1. RbLi2(NH2)3 (Cmcm), holes: r²SCAN + SOC peak relaxation-time-normalized power factor at 300 K 11 ×10¹⁰ W/(m K² s), peak relaxation-time-normalized power factor at 600 K 18 ×10¹⁰ W/(m K² s), peak relaxation-time-normalized power factor at 900 K 24 ×10¹⁰ W/(m K² s)
2. PtIn6Si2O9 (#225), conduction electrons: HSE06 + SOC peak relaxation-time-normalized power factor at 300 K 7.9 ×10¹⁰ W/(m K² s), peak relaxation-time-normalized power factor at 600 K 21 ×10¹⁰ W/(m K² s), peak relaxation-time-normalized power factor at 900 K 37 ×10¹⁰ W/(m K² s)